compound & symmetry & system & functional & remark & result \\
\hline
the reaction CH3C(O)CHC(CH2)O* → CH3CCHC(CH2)O* + O* on Co/Si-terminated CoSi(100) precovered with 15.4 Si per nm² & - & 1.17 nm² cell & harmonic transition-state theory on rev-vdW-DF2 & this method missed its lab check on clean surfaces' barriers; the surface itself rearranges; an adsorbed state may be short-lived; the layer rearranges into a higher form than its reference, and a lower one may exist & log10(k$_{f}$/s⁻¹) at 200 °C 9.1; log10(k$_{f}$/s⁻¹) at 300 °C 9.8; log10(k$_{f}$/s⁻¹) at 400 °C 10.3 \\
the reaction CH3N(CH2)NH2* → CH3N(CH)NH2* + H* on Co(0001) & - & - & optB88-vdW//rev-vdW-DF2 & not checked against measurements & ΔE of reaction with adsorbates at infinite separation -0.04 eV \\
gas-phase SiHClBr$_{2}$ fragmenting into SiHClBr and atomic bromine & - & - & r²SCAN-D4//ωB97X-D3(BJ) & not checked against measurements & bond dissociation energy (BDE) at 0 K 3.83 eV \\
the reaction CH3C(O)NCH2* → CH3C(O)NCH* + H* on Ru(0001) & - & - & harmonic transition-state theory on optB88-vdW//rev-vdW-DF2 & the same calculation in rev-vdW-DF2 missed its lab check on barriers & log10(k$_{f}$/s⁻¹) at 200 °C 8.2; log10(k$_{f}$/s⁻¹) at 300 °C 9.1; log10(k$_{f}$/s⁻¹) at 400 °C 9.7; common logarithm of the rate constant of the back reaction in s⁻¹ per site, at 300 °C and unit coverages 8.5; log10 of the reaction probability per gas-surface collision at 300 °C 0.0 \\
reaction Mo(C6H6)2* → Mo(cyclo[CCHCHCHCHCH])(C6H6)* + H* on Mo(110) precovered with 11.4 O per nm² & - & 1.75 nm² cell & optB88-vdW//rev-vdW-DF2 & the same calculation in rev-vdW-DF2 missed its lab check on clean surfaces' barriers; includes a transfer of charge that depends on the cell, and is probably overstated; the layer has a lower arrangement that the search missed; the barrier may be too high, as the path starts above the reactants' lowest state; the layer rearranges into a higher form than its reference, and a lower one may exist & transition-state energy relative to the adsorbed reactant 1.41 eV \\
a-InGaZnO$_{4}$ & - & O atom (bonded to 3 In; 3.68 Å from the defect) at interstitial H (charge -1; as a hydroxyl; nearest metals Zn at 2.5 Å, Zn at 2.6 Å, In at 2.6 Å, In at 2.8 Å and Ga at 2.9 Å) & HSE06 on r²SCAN geometries & such values missed their lab check; a learned potential made the glass; metals trap two of the electrons, and in HSE06 such forms are almost never as stable as charge +1; includes a lasting rearrangement of the glass & C_Q(¹⁷O) 5.67 MHz \\
gas-phase reaction YCl3(py) → YCl3 + pyridine & - & py: pyridine & a collision-limit estimate on r²SCAN-D4//PBE0-D3(BJ) & not checked against measurements & log₁₀ of the upper-bound high-pressure-limit rate coefficient in s⁻¹ at 200 °C 0.6; log₁₀ of the upper-bound high-pressure-limit rate coefficient in s⁻¹ at 300 °C 3.6; log₁₀ of the upper-bound high-pressure-limit rate coefficient in s⁻¹ at 400 °C 5.7 \\
orthorhombic Ru$_{2}$Si & #62 & off-center substitutional C at the Si site & LAK + defect scattering theory & not checked against measurements & isotropic average of the dilute-limit defect resistivity per at.% 22.4 μΩ cm per at.% \\